First-principles data

hybrid DFT (HSE06) predicts that FrPdF5 (Imma) has a calculated least direct gap of 2.08 eV, a calculated band gap with spin-orbit coupling of 2.07 eV and a calculated least direct gap with spin-orbit coupling of 2.08 eV.